First-principles data

r2SCAN gives SrAg3Ga (I4mm) a formation enthalpy of -0.23 eV per atom.
PBEsol gives Ca$_2$AlAsO$_6$ (No. 225) a formation enthalpy of -2.54 eV per atom.
BEEF-vdW gives MgZn$_2$In$_2$O$_6$ (No. 160) (using the CdZn$_2$In$_2$O$_6$ cell parameters) a theoretical minimum direct band gap of 0.880 eV.
PBEsol+DMFT gives CuMnSb (No. 129) a largest paramagnetic-state d-shell local moment at long times of 2.587 Bohr magnetons and a maximum instantaneous local moment of a d shell of 3.001 Bohr magnetons.